Computed values

We ran HSE06 on substitutional Te at the SiO2/Si(001) interface, Si site, dimer model (1.69×10¹⁴ per cm²) (remark: another sort of site lies lower; energies inside the oxide are probably several eV too high; a lone dopant may differ; an idealized interface; this method failed its lab check) and found that its total energy with the impurity replacing Si in the interior of Si minus that with it at the main interface site is 0.36 eV, its dopant energy on the Si lattice site in the third Si atomic layer from the interface, relative to the primary interface site is 0.00 eV, its interfacial substitutional (O site) energy offset from the main interface site is -1.18 eV and its substitutional impurity energy on the silicon site in the bulk region of SiO2, referenced to the principal interface site is 5.65 eV.
When As-doped type-A CoSi2/Si(111) interface (As on Si site) (1.95×10¹⁴ per cm²) is calculated with HSE06 (remark: the contact is strongly strained; an idealized interface; the same calculation in r2SCAN failed its lab check), the total energy with the impurity replacing Si in the interior of Si minus that with it at the main interface site is 0.36 eV, the dopant energy on the Si lattice site in the third Si atomic layer from the interface, relative to the primary interface site is 0.11 eV, the E_rel (substitutional, Si atomic layer 2, main interface site = 0) is 0.00 eV and the substitutional impurity energy on the silicon site in the bulk region of CoSi2, referenced to the principal interface site is 0.28 eV.
We ran r2SCAN on Sn replacing Si at the interface between C49-TiSi2(021) and Si(110) (1.19×10¹⁴ per cm²) (remark: the contact is strongly strained; an idealized interface; this method failed its lab check) and found that its total energy with the impurity replacing Si in the interior of Si minus that with it at the main interface site is 0.64 eV, its ΔE vs. main interface site (Si site, atomic layer 5 of Si) is 0.61 eV, its dopant energy on the Si lattice site in the third Si atomic layer from the interface, relative to the primary interface site is 0.48 eV, its E_rel (substitutional, Si atomic layer 2, main interface site = 0) is 0.21 eV, its site energy w.r.t. the main interface site (substitutional, 1st Si atomic layer) is 0.00 eV and its ΔE(X_Si, bulk C49-TiSi2), referenced to the main interface site is 1.08 eV.
When Br as an interstitial at the interface of Si0.5Ge0.5 on Si(001) (1.69×10¹⁴ per cm²) is calculated with HSE06 (remark: the alloy is an ordered stand-in), the E_rel of an interstitial in bulk Si vs. the main interface site is 0.20 eV, the ΔE (interface interstitial minus main interface site) is 0.00 eV and the relative energy of an interstitial in the bulk of Si0.5Ge0.5 (main interface site as zero) is -0.02 eV.
We ran HSE06 on S in place of Si at the interface of TiSi(001) on Si(111) (1.95×10¹⁴ per cm²) (remark: the contact is strongly strained; a lone dopant may differ; an idealized interface; the same calculation in r2SCAN failed its lab check) and found that its total energy with the impurity replacing Si in the interior of Si minus that with it at the main interface site is 1.69 eV, its dopant energy on the Si lattice site in the third Si atomic layer from the interface, relative to the primary interface site is 1.87 eV, its energy change on moving the impurity from the main interface site to the Si site in the first atomic layer of TiSi is 0.00 eV and its substitutional impurity energy on the silicon site in the bulk region of TiSi, referenced to the principal interface site is 1.09 eV.
When Sn substituting for Ge or Si at the C49-TiSi2(010)/Si0.5Ge0.5(001) interface (1.62×10¹⁴ per cm²) is calculated with r2SCAN (remark: an idealized interface; this method failed its lab check), the energy difference between the substitutional Si site in the first atomic layer of C49-TiSi2 and the main interface site (former minus latter) is 0.09 eV and the ΔE(X_Si, bulk C49-TiSi2), referenced to the main interface site is 1.40 eV.
When Te_N substitutional defect at the interface between Pd(001) and GaN(0001) (1.42×10¹⁴ per cm²) is calculated with r2SCAN (remark: an idealized interface; this method failed its lab check on Si and Ge), the substitutional impurity energy on the nitrogen site in the bulk region of GaN, referenced to the principal interface site is 3.40 eV, the substitutional impurity energy on the nitrogen site in the sixth atomic plane of GaN, referenced to the principal interface site is 2.80 eV, the energy on the N site in the fourth atomic layer of GaN relative to the main interface site is 2.25 eV and the relative energy (N site in the 2nd atomic layer of GaN vs. main interface site) is 0.00 eV.
When interfacial Sn occupying an Ge-or-Si site in the CoSi2(001)/Si0.5Ge0.5(001) contact (1.62×10¹⁴ per cm²) is calculated with HSE06 (remark: the contact is strongly strained; an idealized interface; the same calculation in r2SCAN failed its lab check), the substitutional impurity energy on the silicon site in the bulk region of Si0.5Ge0.5, referenced to the principal interface site is 0.03 eV, the energy difference (Si site in the 3rd atomic plane of Si0.5Ge0.5 minus main interface site) is 0.04 eV, the relative energy (Si site in the 2nd atomic layer of Si0.5Ge0.5 vs. main interface site) is 0.03 eV, the relative energy (Ge site in the 2nd atomic layer of Si0.5Ge0.5 vs. main interface site) is 0.00 eV and the substitutional impurity energy on the silicon site in the bulk region of CoSi2, referenced to the principal interface site is 0.87 eV.
We ran HSE06 on substitutional N on Ge or Si sites at the Si/Si0.75Ge0.25(001) heterointerface (1.66×10¹⁴ per cm²) (remark: another sort of site lies lower; the alloy is an ordered stand-in; a nearly equal site gives another shift) and found that its substitutional impurity energy on the germanium site in the bulk region of Si0.75Ge0.25, referenced to the principal interface site is 0.02 eV, its energy difference (Si site in the 3rd atomic plane of Si0.75Ge0.25 minus main interface site) is 0.03 eV, its relative energy (Si site in the 2nd atomic layer of Si0.75Ge0.25 vs. main interface site) is 0.00 eV, its ΔE (interface interstitial minus main interface site) is -0.46 eV and its total energy with the impurity replacing Si in the interior of Si minus that with it at the main interface site is 0.12 eV.
When As in place of Si at the interface of WSi2(110) on Si(111) (1.95×10¹⁴ per cm²) is calculated with HSE06 (remark: the contact is strongly strained; an idealized interface; the same calculation in r2SCAN failed its lab check), the total energy with the impurity replacing Si in the interior of Si minus that with it at the main interface site is 0.63 eV, the dopant energy on the Si lattice site in the third Si atomic layer from the interface, relative to the primary interface site is 0.47 eV, the E_rel (substitutional, Si atomic layer 2, main interface site = 0) is 0.00 eV and the substitutional impurity energy on the silicon site in the bulk region of WSi2, referenced to the principal interface site is 1.43 eV.
We ran HSE06 on Sb_N substitutional defect at the interface between Pt(311) and GaN(10-10) (2.02×10¹⁴ per cm²) (remark: a nearly equal site gives another shift; a lone dopant may differ; an idealized interface; the same calculation in r2SCAN failed its lab check on Si and Ge) and found that its substitutional impurity energy on the nitrogen site in the bulk region of GaN, referenced to the principal interface site is 6.94 eV, its energy difference (N site in the 3rd atomic plane of GaN minus main interface site) is 4.92 eV and its interfacial substitutional (N site) energy offset from the main interface site is 0.00 eV.
When Si-site C at the interface of TiSi2(311) (C54 structure) with silicon (111) (1.3×10¹⁴ per cm²) is calculated with HSE06 (remark: another sort of site lies lower; the contact is strongly strained; a lone dopant may differ; an idealized interface; the same calculation in r2SCAN failed its lab check), the total energy with the impurity replacing Si in the interior of Si minus that with it at the main interface site is 0.83 eV, the dopant energy on the Si lattice site in the third Si atomic layer from the interface, relative to the primary interface site is 0.30 eV, the E_rel (substitutional, Si atomic layer 2, main interface site = 0) is 0.00 eV and the relative substitution energy, Si site, C54-TiSi2 bulk, vs. main interface site is 2.37 eV.
We ran r2SCAN on an interstitial fluorine atom at the interface of SiO2 grown on (001)-oriented Si0.5Ge0.5 (1.62×10¹⁴ per cm²) (remark: another sort of site lies lower; energies inside the insulator are largely the cost of charging the slab; a lone dopant may differ; an idealized interface; this method failed its lab check) and found that its relative energy of an interstitial in the bulk of Si0.5Ge0.5 (main interface site as zero) is 1.67 eV, its ΔE (interface interstitial minus main interface site) is 0.00 eV, its interfacial substitutional (O site) energy offset from the main interface site is -0.12 eV, its relative energy of an interstitial in the bulk of SiO2 (main interface site as zero) is 2.48 eV and its substitutional impurity energy on the oxygen site in the bulk region of SiO2, referenced to the principal interface site is 1.03 eV.
When Al-doped type-A NiSi2/Si(111) interface (Al on Si site) (1.95×10¹⁴ per cm²) is calculated with HSE06 (remark: an idealized interface; the same calculation in r2SCAN failed its lab check), the total energy with the impurity replacing Si in the interior of Si minus that with it at the main interface site is 1.75 eV, the dopant energy on the Si lattice site in the third Si atomic layer from the interface, relative to the primary interface site is 1.63 eV, the energy difference (Si site in the 3rd atomic plane of NiSi2 minus main interface site) is 0.00 eV and the substitutional impurity energy on the silicon site in the bulk region of NiSi2, referenced to the principal interface site is -0.48 eV.
When Co substituting for Ti at the C49-TiSi2(010)/Si(001) interface (1.69×10¹⁴ per cm²) is calculated with r2SCAN (remark: another sort of site lies lower; the contact is strongly strained; a lone dopant may differ; an idealized interface; this method failed its lab check), the E_rel of an interstitial in bulk Si vs. the main interface site is 2.22 eV, the ΔE (interface interstitial minus main interface site) is -0.03 eV, the E(X_Ti, second atomic layer, C49-TiSi2) − E(main interface site) is 0.00 eV, the ΔE(X_Ti, bulk C49-TiSi2), referenced to the main interface site is 1.70 eV, the ΔE(X_Si, bulk C49-TiSi2), referenced to the main interface site is 1.05 eV and the relative energy of the interstitial in the interior of C49-TiSi2, with the main interface site as zero is 1.11 eV.
We ran HSE06 on substitutional Ga on the Ge site at the NiGe(010)/Ge(001) interface (1.55×10¹⁴ per cm²) (remark: an idealized interface; the same calculation in r2SCAN failed its lab check) and found that its total energy with the impurity replacing Ge in the interior of Ge minus that with it at the main interface site is 0.80 eV, its dopant energy on the Ge lattice site in the third Ge atomic layer from the interface, relative to the primary interface site is 0.52 eV, its relative energy (Ge site in the 2nd atomic layer of NiGe vs. main interface site) is 0.00 eV, its energy difference (Ge site in the 3rd atomic plane of NiGe minus main interface site) is 0.00 eV and its substitutional impurity energy on the germanium site in the bulk region of NiGe, referenced to the principal interface site is 0.14 eV.